We ran r2SCAN+rVV10, without spin-orbit coupling, over all directions on GeSeS [P2₁/c, No. 14] and found that its electron effective mass m* is 0.78 m_0.

When Mg8Hg3RuS12 [P1] is calculated with r²SCAN, the maximum local moment m_max is 2.52 μ_B, the magnetization is 0.00 T and the energy of the lowest non-ferromagnetic order relative to the ferromagnetic state is -12 meV per magnetic atom.

We ran r²SCAN on K₂MnP₂ [Ibam, No. 72] and found that its B0 is 25 GPa.

We ran HSE06 on BaGe2P2 [P42mc] and found that its calculated Eg is 1.24 eV.

When Li₃YPt₂ [P3̄m1, No. 164] is calculated with r²SCAN, the B0 is 68 GPa.

When CaGa₂I₆ [R3̄, No. 148] is calculated with r2SCAN+rVV10, the G-modulus is 8 GPa and the Young's modulus of elasticity is 21 GPa.

When TbNiGe₂ [Cmcm, No. 63] is calculated with r²SCAN, the G-modulus is 48 GPa and the Young's modulus of elasticity is 125 GPa.

When Y₁₂Al₃O₅ [Ia3̄d, No. 230] is calculated with r²SCAN, the cell volume per atom is 22.7 Å^3/atom.